First-principles data

Compound	Symmetry	Functional	Remark	Enthalpy of formation [eV atom⁻¹]	expt.
C₁₂H₃₂N₂Se₉	C2, #5	rVV10	-	-0.07	-
Cs₂CdPH	P2₁/m, #11	r²SCAN	-	-0.37	-
ZrNi2Hg3	P6/mmm	LDA	doubtful: it includes the strain energy of another functional's geometry	0.18	-
Ir₅Zn₃	Cmmm, #65	MACE-MPA-0 (machine-learned potential)	-	-0.02	-
V₄Fe₇RhSi₄	P4̄3m, #215	PBEsol	-	-0.55	-
Hf₂GeAs₃	P4̄m2, #115	PET-MAD-S 1.6 (machine-learned potential)	-	-0.78	-
BaCo₂Cl₆	P3̄1m, #162	r²SCAN	-	-1.53	-
AgLiMnAsTe₄	I4̄, #82	AM05	doubtful: it includes the strain energy of another functional's geometry	-0.11	-
GeTl₂S₄	C2/m, #12	MS2	doubtful: it includes the strain energy of another functional's geometry	-0.08	-
LuScCu2O2Se2	P4mm	PBEsol	-	-1.92	-
NbSn₃S₂Se₆	P3m1, #156	rev-vdW-DF2	-	-0.48	-
Bi2O3	R3m	r2SCAN+D3(BJ)	-	-1.18	Bi2O3 (monoclinic, P21/c): formation enthalpy -574 kJ/mol (298 K)